- gallium nitride (GaN), nearest-neighbor V_Ga–Si_Ga pair, charge -1, spin 1/2, about C1 symmetry, nucleus: Ga with 4 N at 1.92 to 1.96 Å, 1.92 Å from the atom with the most spin, the lower in isotropic coupling's size of 2 such: DD-PBE0 on HSE06 geometries ⁶⁹Ga nuclear quadrupole coupling eQV_zz/h 14.3 MHz, Voronoi atomic spin population ρ -0.005 electrons